compound	space group	theory	V/N [Å^3/atom]
Ca1 Cs2 S2 Se2 Zn2	No. 12	r2SCAN+SOC	28.2
Ag1 Pt4	No. 12	r2SCAN+SOC	15.6